Calculated properties

Crystal  Symmetry  System  Functional  Quadrupolar coupling constant χ of oxygen-17 [MHz]  Voronoi spin population of the atom [electrons]
monoclinic HfO$_2$  P2$_1$/c  Nb atom occupying a Hf lattice site adjacent to a C atom occupying an O lattice site (Nb$_\text{Hf}$–C$_\text{O}$), charge -2, spin 1/2, on the O site with 4 Hf at a mean 2.20 Å, about C1 symmetry, nucleus: O with 3 Hf at 2.12 to 2.14 Å and 1 Nb at 2.36 Å, 2.36 Å from the atom with the most spin  r2SCAN on HSE06 geometries  -0.60  0.017
theta-Al2O3  C2/m  Ga on Al's site next to N on O's site, charge 0, spin 1/2, on the Al site with 4 O at a mean 1.77 Å and the O site with 3 Al at a mean 1.79 Å, about C1 symmetry, nucleus: O with 3 Al at 1.75 to 1.88 Å, 2.85 Å from the atom with the most spin  r2SCAN on HSE06 geometries  2.83  0.013
MgO  Fm-3m  N on O's site next to N on O's site, charge +2, spin 1, about D2h symmetry, nucleus: O with 6 Mg at 2.09 to 2.17 Å, 2.72 Å from the atom with the most spin, mean of 4 alike  r2SCAN on HSE06 geometries  1.25  0.017